non-crystalline Ga-Zn oxide of metal composition Ga:Zn = 5:1, O atom (bonded to 3 Ga; 3.61 Å from the defect) at interstitial H (charge +1; as a hydroxyl; nearest metals Ga at 2.4 Å, Ga at 2.5 Å, Ga at 2.9 Å, Ga at 3.1 Å and Zn at 3.3 Å) by LAK on r2SCAN geometries (remark: such values missed their lab check; a learned potential made the glass) → oxygen-17 quadrupolar coupling C_Q 5.02 MHz
amorphous In-Ga-Zn oxide (In:Ga:Zn = 1:2:1), O atom (bonded to 2 In and 1 Ga; 2.62 Å from the defect) at an O vacancy with one H 3.9 Å away (charge -1; as H on metal; the missing O was bonded to 1 In, 2 Ga and 1 Zn; the metals nearest to the vacant site are Ga at 1.8 Å, In at 2.0 Å, In at 2.2 Å, Zn at 2.5 Å and In at 3.2 Å) by HSE06 on r2SCAN geometries (remark: such values missed their lab check; a learned potential made the glass; the structure isn't a minimum in HSE06; metals trap two of the electrons, and in HSE06 such forms are almost never as stable as charge +1) → oxygen-17 quadrupolar coupling C_Q 4.89 MHz
amorphous In-Ga oxide (In:Ga = 2:1), O atom (bonded to 2 In and 2 Ga at 1.90 to 2.22 Å), defect-free, quenched sample 4 by LAK on r2SCAN geometries (remark: such values missed their lab check; a learned potential made the glass) → oxygen-17 quadrupolar coupling C_Q 1.40 MHz
non-crystalline In-Zn oxide of metal composition In:Zn = 1:2, O atom (bonded to 3 In and 1 Zn; 2.74 Å from the defect) at an O vacancy holding one H (charge -1; as H on metal; the missing O was bonded to 4 Zn; nearest metals Zn at 1.6 Å, Zn at 1.6 Å, Zn at 1.8 Å, Zn at 2.1 Å and Zn at 3.3 Å) by DFT-r2SCAN (remark: such values missed their lab check; a learned potential made the glass; it may ionize in a larger cell; metals trap two of the electrons, and in HSE06 such forms are almost never as stable as charge +1) → oxygen-17 quadrupolar coupling C_Q -2.20 MHz, electric-field-gradient (EFG) asymmetry η 0.39
amorphous In-Ga-Zn-O (In:Ga:Zn = 2:3:1), O atom (bonded to 2 In and 1 Ga; 2.99 Å from the defect) at an O vacancy with one H 2.5 Å away (charge -1; as H on metal; the missing O was bonded to 2 In, 1 Ga and 1 Zn; the metals nearest to the vacant site are In at 1.6 Å, Ga at 1.7 Å, Zn at 2.3 Å, In at 2.6 Å and In at 3.5 Å) by DFT-r2SCAN (remark: such values missed their lab check; a learned potential made the glass; metals trap two of the electrons, and in HSE06 such forms are almost never as stable as charge +1) → oxygen-17 quadrupolar coupling C_Q 6.25 MHz, electric-field-gradient (EFG) asymmetry η 0.30
amorphous Ga-Zn oxide (Ga:Zn = 1:2), O atom (bonded to 1 Ga and 3 Zn; 2.94 Å from the defect) at an O vacancy holding two H (charge +2; as one H on metal and a hydroxyl; the missing O was bonded to 1 Ga and 3 Zn; nearest metals Zn at 1.7 Å, Zn at 2.0 Å, Zn at 2.9 Å, Ga at 3.0 Å and Zn at 3.1 Å) by DFT-r2SCAN (remark: such values missed their lab check; a learned potential made the glass; includes a lasting rearrangement of the glass) → oxygen-17 quadrupolar coupling C_Q 4.51 MHz, electric-field-gradient (EFG) asymmetry η 0.37
amorphous In-Ga-Zn-O (In:Ga:Zn = 3:2:1), O atom (bonded to 1 In and 2 Ga; 2.44 Å from the defect) at an O vacancy (charge +2; the missing O was bonded to 1 In, 2 Ga and 1 Zn; nearest metals In at 2.3 Å, Zn at 2.4 Å, Ga at 2.6 Å, Ga at 2.7 Å and Ga at 3.1 Å) by DFT-r2SCAN (remark: such values missed their lab check; a learned potential made the glass) → oxygen-17 quadrupolar coupling C_Q 4.86 MHz, electric-field-gradient (EFG) asymmetry η 0.34
amorphous In-Ga-Zn-O (In:Ga:Zn = 5:1:6), O atom (bonded to 4 In; to 3 In without the defect; 3.04 Å from the defect) at an O vacancy (charge 0; the missing O was bonded to 3 In; nearest metals In at 1.5 Å, In at 2.2 Å, In at 2.6 Å, In at 3.5 Å and Zn at 3.5 Å) by LAK on r2SCAN geometries (remark: such values missed their lab check; a learned potential made the glass; includes a lasting rearrangement of the glass) → oxygen-17 quadrupolar coupling C_Q -2.91 MHz
non-crystalline Ga-Zn oxide of metal composition Ga:Zn = 1:1, O atom (bonded to 1 Ga and 2 Zn at 1.84 to 1.96 Å) (the higher in coupling of 2 such), melt-quench model no. 5, without defects by r2SCAN with semicore states (remark: such values missed their lab check; a learned potential made the glass) → oxygen-17 quadrupolar coupling C_Q 5.92 MHz
non-crystalline In-Ga oxide of metal composition In:Ga = 3:1, O atom (bonded to 3 In and 1 Ga; 2.84 Å from the defect) at an O vacancy (charge 0; the missing O was bonded to 3 In and 1 Ga; nearest metals In at 1.7 Å, In at 2.0 Å, Ga at 2.4 Å, In at 2.7 Å and In at 3.6 Å) by HSE06 on r2SCAN geometries (remark: such values missed their lab check; a learned potential made the glass; the sign means little, as η is near 1) → oxygen-17 quadrupolar coupling C_Q 2.49 MHz
amorphous In-Ga-Zn oxide (In:Ga:Zn = 1:4:1), O atom (bonded to 2 Ga and 2 Zn; 2.68 Å from the defect) at an O vacancy holding two H (charge +2; as one H on metal and a hydroxyl; the missing O was bonded to 1 In, 1 Ga and 2 Zn; nearest metals Zn at 1.9 Å, Zn at 2.0 Å, Ga at 2.2 Å, In at 2.4 Å and Ga at 3.5 Å) by DFT-r2SCAN (remark: such values missed their lab check; a learned potential made the glass; the structure isn't a minimum in HSE06) → oxygen-17 quadrupolar coupling C_Q -2.73 MHz, electric-field-gradient (EFG) asymmetry η 0.71
non-crystalline Ga-Zn oxide of metal composition Ga:Zn = 1:5, O atom (bonded to 4 Zn; to 5 Zn without the defect; 3.14 Å from the defect) at interstitial H (charge +1; as a hydroxyl; nearest metals Zn at 2.3 Å, Zn at 2.3 Å, Zn at 2.4 Å, Zn at 2.6 Å and Zn at 2.9 Å) by DFT-r2SCAN (remark: such values missed their lab check; a learned potential made the glass) → oxygen-17 quadrupolar coupling C_Q -2.78 MHz, electric-field-gradient (EFG) asymmetry η 0.67
amorphous In-Ga-Zn-O (In:Ga:Zn = 1:1:4), O atom (bonded to 2 In and 2 Zn; 3.14 Å from the defect) at interstitial H (charge -1; as H on metal; nearest metals Zn at 1.6 Å, Zn at 1.7 Å, In at 2.9 Å, In at 2.9 Å and Zn at 3.0 Å) by LAK on r2SCAN geometries (remark: such values missed their lab check; a learned potential made the glass; usually not the lowest form at this charge) → oxygen-17 quadrupolar coupling C_Q 3.19 MHz
amorphous In-Ga-Zn-O (In:Ga:Zn = 2:1:1), O atom (bonded to 1 In and 2 Ga; 3.94 Å from the defect) at interstitial H (charge -1; as a hydroxyl; nearest metals Ga at 2.4 Å, In at 2.5 Å, Ga at 2.7 Å, Zn at 2.7 Å and In at 2.7 Å) by LAK on r2SCAN geometries (remark: such values missed their lab check; a learned potential made the glass; metals trap two of the electrons, and in HSE06 such forms are almost never as stable as charge +1; includes a lasting rearrangement of the glass) → oxygen-17 quadrupolar coupling C_Q 5.92 MHz
amorphous In-Ga-Zn-O (In:Ga:Zn = 1:3:6), O atom (bonded to 1 Ga and 2 Zn; 2.77 Å from the defect) at an O vacancy holding one H (charge +1; as H on metal; the missing O was bonded to 1 Ga and 3 Zn; nearest metals Ga at 1.8 Å, Zn at 2.0 Å, Zn at 2.3 Å, Zn at 2.8 Å and Ga at 3.4 Å) by HSE06 on r2SCAN geometries (remark: such values missed their lab check; a learned potential made the glass) → oxygen-17 quadrupolar coupling C_Q 4.36 MHz
amorphous In-Ga-Zn-O (In:Ga:Zn = 3:1:2), O atom (bonded to 3 In and 1 Zn; 3.53 Å from the defect) at interstitial H (charge -1; as a hydroxyl; nearest metals Ga at 2.3 Å, In at 2.6 Å, In at 2.8 Å, In at 2.8 Å and Ga at 3.0 Å) by DFT-r2SCAN (remark: such values missed their lab check; a learned potential made the glass; it may ionize in a larger cell; metals trap two of the electrons, and in HSE06 such forms are almost never as stable as charge +1) → oxygen-17 quadrupolar coupling C_Q -1.46 MHz, electric-field-gradient (EFG) asymmetry η 0.50
amorphous In-Ga oxide (In:Ga = 1:2), O atom (bonded to 3 In and 1 Ga; 2.96 Å from the defect) at interstitial H (charge -1; as a hydroxyl; nearest metals Ga at 2.5 Å, Ga at 2.5 Å, Ga at 2.5 Å, Ga at 2.6 Å and In at 2.8 Å) by DFT-r2SCAN (remark: such values missed their lab check; a learned potential made the glass; metals trap two of the electrons, and in HSE06 such forms are almost never as stable as charge +1; includes a lasting rearrangement of the glass) → oxygen-17 quadrupolar coupling C_Q -4.00 MHz, electric-field-gradient (EFG) asymmetry η 0.22
amorphous In-Ga-Zn-O (In:Ga:Zn = 2:1:2), O atom (neighbours Zn at 1.88 Å (which has 4 O), Zn at 1.88 Å (4 O), In at 2.03 Å (5 O); 2.48 Å from the defect) at interstitial H (charge -1; as H on metal; nearest metals In at 1.8 Å, In at 2.0 Å, Zn at 2.4 Å, Zn at 2.7 Å and In at 3.2 Å) by DFT-r2SCAN (remark: such values missed their lab check; a learned potential made the glass; usually not the lowest form at this charge) → oxygen-17 quadrupolar coupling C_Q 4.48 MHz, electric-field-gradient (EFG) asymmetry η 0.65
non-crystalline In-Ga oxide of metal composition In:Ga = 1:5, O atom (bonded to 1 In and 2 Ga at 1.82 to 2.04 Å), melt-quench model no. 3, without defects by LAK on r2SCAN geometries (remark: such values missed their lab check; a learned potential made the glass) → oxygen-17 quadrupolar coupling C_Q 4.34 MHz
amorphous In-Zn oxide (In:Zn = 1:1), O atom (bonded to 2 In and 2 Zn; 3.58 Å from the defect) at interstitial H (charge +1; as a hydroxyl; nearest metals In at 2.6 Å, In at 2.6 Å, In at 2.8 Å, Zn at 2.9 Å and Zn at 3.1 Å) by DFT-r2SCAN (remark: such values missed their lab check; a learned potential made the glass) → oxygen-17 quadrupolar coupling C_Q -2.88 MHz, electric-field-gradient (EFG) asymmetry η 0.89
amorphous Ga-Zn oxide (Ga:Zn = 2:1), O atom (bonded to 2 Ga and 1 Zn; 3.39 Å from the defect) at an O vacancy holding one H (charge -1; as H on metal; the missing O was bonded to 3 Ga; nearest metals Ga at 1.2 Å, Ga at 1.8 Å, Ga at 2.8 Å, Ga at 2.9 Å and Zn at 3.5 Å) by LAK on r2SCAN geometries (remark: such values missed their lab check; a learned potential made the glass; metals trap two of the electrons) → oxygen-17 quadrupolar coupling C_Q 5.22 MHz
am-Ga2O3, O atom (bonded to 4 Ga; 3.67 Å from the defect) at an O vacancy holding one H (charge -1; as H on metal; the missing O was bonded to 3 Ga; nearest metals Ga at 1.5 Å, Ga at 1.7 Å, Ga at 2.0 Å, Ga at 3.1 Å and Ga at 3.3 Å) by DFT-r2SCAN (remark: such values missed their lab check; a learned potential made the glass; metals trap two of the electrons) → oxygen-17 quadrupolar coupling C_Q 1.44 MHz, electric-field-gradient (EFG) asymmetry η 0.53
non-crystalline In-Ga oxide of metal composition In:Ga = 1:1, O atom (bonded to 2 In and 1 Ga; 3.01 Å from the defect) at an O vacancy holding one H (charge +1; as H on metal; the missing O was bonded to 3 Ga; nearest metals Ga at 1.7 Å, Ga at 2.0 Å, Ga at 2.3 Å, Ga at 3.3 Å and In at 3.5 Å) by LAK on r2SCAN geometries (remark: such values missed their lab check; a learned potential made the glass) → oxygen-17 quadrupolar coupling C_Q 4.05 MHz
amorphous In-Zn oxide (In:Zn = 1:3), O atom (bonded to 1 In and 3 Zn; 3.78 Å from the defect) at an O vacancy holding two H (charge +2; as one H on metal and a hydroxyl; the missing O was bonded to 3 In and 1 Zn; nearest metals Zn at 1.7 Å, In at 2.0 Å, In at 2.6 Å, In at 3.0 Å and In at 3.6 Å) by HSE06 on r2SCAN geometries (remark: such values missed their lab check; a learned potential made the glass) → oxygen-17 quadrupolar coupling C_Q 1.79 MHz